DFT results

Calculations on MgGe<sub>2</sub> (R-3m, rhombohedral) with TM yield an energy of formation of -0.08 eV/atom.
Calculations on W4Cu3 (P6/mmm) with DFT-r2SCAN yield an energy of formation of 0.32 eV/atom.
With DFT-HSE06, we obtain for AuV<sub>2</sub>Ti (F-43m, cubic) (remark: doubtful: it includes the strain energy of another functional's geometry) an energy of formation of 0.03 eV/atom.
Calculations on CdAl<sub>2</sub>Pd<sub>9</sub> (P-3m1, trigonal) with DFT-HSE06 (remark: without LO-TO splitting) yield a top optical phonon of 231 cm-1.
Calculations on BiLaNa<sub>2</sub>S<sub>4</sub> (P2/m, monoclinic) (uniaxially strained by +1.5% along [100]) with DFT-PBEsol yield a computed smallest direct gap of 2.110 eV.
With DFT (LDA), we obtain for ordered Si<sub>0.5</sub>Ge<sub>0.5</sub> (R-3m, rhombohedral) a computed smallest direct gap of 0.812 eV.
With optB88-vdW, we obtain for Au<sub>2</sub>KCs<sub>3</sub>As<sub>2</sub> (Pm, monoclinic) (remark: doubtful) a mean electron mass of 0.35 m_e.
Calculations on Cs2V2TeSSe4 (P1) with DFT-PBEsol yield a shear modulus (Hill average) of 8.26 GPa, a Young's modulus (Hill average) of 21.03 GPa, a highest zone-centre vibration of the computed cell of 439.3 cm⁻¹, an energy of mixing from CsVSSe2 and CsVTeSe2 in the P-1 structure of 9.998 meV/atom, a Poisson's ratio (Hill average) of 0.272 and a longitudinal speed of sound in a polycrystal of 2.385 km/s.
With DFT-PBEsol, we obtain for Ga<sub>2</sub>In<sub>2</sub>N<sub>3</sub>As (Pmm2, orthorhombic) (under biaxial strain of +3.6% in the (010) plane) a lowest optical phonon at the zone centre (negative if imaginary) of 58.36 cm⁻¹.
With DFT-r2SCAN, we obtain for Sc2ZnGeO6 (R3) (+5.4% shear strain between [11-20] and [1-100]) a mean distance to the nearest neighbour of 1.941 Å, a shortest distance from Sc to its first shell of neighbours of 2.039 Å and a longest distance from Sc to its first shell of neighbours of 2.194 Å.
Calculations on Al<sub>4</sub>Pt<sub>2</sub>Co (R-3m, rhombohedral) (under biaxial strain of -1.2% in the (0001) plane) with DFT-PBEsol yield a computed band gap of 0.00 eV.
Calculations on Ag2Ga2GeO6 (C2/m) (at 3 GPa) with DFT (LDA) yield a computed band gap of 1.03 eV.
With MS-PBEl, we obtain for In<sub>7</sub>Sb<sub>2</sub> (P-31m, trigonal) a computed band gap of 0.00 eV.
With AM05, we obtain for Lu2Ga2SiGe3O14 (C2/m) a hole mass (harmonic mean over directions) of 1.492 m_e.
Calculations on Mn5Ge (Cmmm) with DFT-PBEsol (remark: doubtful) yield a bulk modulus of 210 GPa.
Calculations on PbHgCs<sub>2</sub>Se<sub>4</sub> (I-4, tetragonal) with SOGGA11 yield a volume of 46.8 Å³/atom.